Computed values

Si(100)-(2×1), with one H on each dimer atom, after replacing 1.7 H per nm² by Cl, removal of one surface atom as SiCl2(g), 1.18 nm² cell by RPBE//r²SCAN+rVV10 (remark: not checked against measurements; an upper bound) -> removal energy (at the easiest site found, with any ligands taken from the surface) 4.38 eV
initially bare anatase TiO2(101), after adsorbing 3.4 HCl per nm², removal of one surface atom as H2O(g), 1.16 nm² cell by HSE06//r²SCAN+rVV10 (remark: not checked against measurements; an upper bound) -> removal energy (at the easiest site found, with any ligands taken from the surface) 1.25 eV
Cl-covered NiAl(110) at a coverage of 4.3 Cl atoms/nm², starting from the clean surface, removal of one surface atom as Ni(g), 0.92 nm² supercell by rev-vdW-DF2//r²SCAN+rVV10 (remark: not checked against measurements; an upper bound) -> removal energy (at the easiest site found, with any ligands taken from the surface) 4.94 eV
β-Si3N4(0001) with 6.0 NH2 per nm² and 6.0 NH per nm², after exchanging 6.0 NH2 per nm² for F, removal of one surface atom as SiF4(g), 1.50 nm² supercell by rev-vdW-DF2//r²SCAN+rVV10 (remark: not checked against measurements; an upper bound) -> removal energy (at the easiest site found, with any ligands taken from the surface) 8.10 eV
F-covered RuAl(110) at a coverage of 16.0 F atoms/nm², starting from the clean surface, removal of one surface atom as AlF3(g), 1.00 nm² supercell by r²SCAN+rVV10 (remark: not checked against measurements; a rebuilt layer, which a real surface needn't reach; an upper bound; r2SCAN+rVV10's magnetism here may be an artefact) -> removal energy (at the easiest site found, with any ligands taken from the surface) 2.88 eV
rearranged OH-terminated amorphous InGaZnO4 after adsorption of 6.9 HF/nm², removal of one surface atom as H2O(g), 1.16 nm² supercell by r²SCAN+rVV10 (remark: not checked against measurements; a rebuilt layer, which a real surface needn't reach; an upper bound; one patch of a glass that a learned potential made) -> removal energy (at the easiest site found, with any ligands taken from the surface) 1.01 eV
F-bearing a-HfO2 + 0.8 HF(ads)/nm² in a rearranged geometry, removal of one surface atom as HfF4(g), 1.20 nm² supercell by r²SCAN+rVV10 (remark: not checked against measurements; an upper bound; one patch of a glass that a learned potential made) -> removal energy (at the easiest site found, with any ligands taken from the surface) 4.97 eV
initially bare Al(111), after adsorbing 3.6 Cl per nm², removal of one surface atom as AlCl3(g), 0.83 nm² cell by RPBE//r²SCAN+rVV10 (remark: not checked against measurements; a rebuilt layer, which a real surface needn't reach; an upper bound) -> removal energy (at the easiest site found, with any ligands taken from the surface) 0.35 eV
hydroxylated rutile SnO2(110), with 4.7 terminal OH and 4.7 bridging OH per nm², after replacing 9.3 OH per nm² by Cl, removal of one surface atom as SnCl4(g), 1.29 nm² supercell by r²SCAN+rVV10 (remark: not checked against measurements; an upper bound; sensitive to the slab's thickness) -> removal energy (at the easiest site found, with any ligands taken from the surface) 5.08 eV
HF/Ge(100) at a coverage of 1.6 HF per nm², starting from the clean p(2×2) buckled-dimer surface, removal of one surface atom as GeF(g), 1.28 nm² supercell by RPBE//r²SCAN+rVV10 (remark: not checked against measurements; an upper bound) -> removal energy (at the easiest site found, with any ligands taken from the surface) 3.60 eV
initially bare bixbyite In2O3(111) surface at an adsorbed HBr coverage of 10.1 nm⁻², removal of one surface atom as InBr3(g), 1.78 nm² supercell by r²SCAN+rVV10 (remark: not checked against measurements; a rebuilt layer, which a real surface needn't reach; an upper bound) -> removal energy (at the easiest site found, with any ligands taken from the surface) 1.29 eV
rearranged form of amorphous Al2O3 with OH, after adsorbing 7.2 HF per nm², removal of one surface atom as H2O(g), 1.11 nm² cell by r²SCAN+rVV10 (remark: not checked against measurements; a rebuilt layer, which a real surface needn't reach; an upper bound; one patch of a glass that a learned potential made) -> removal energy (at the easiest site found, with any ligands taken from the surface) 0.78 eV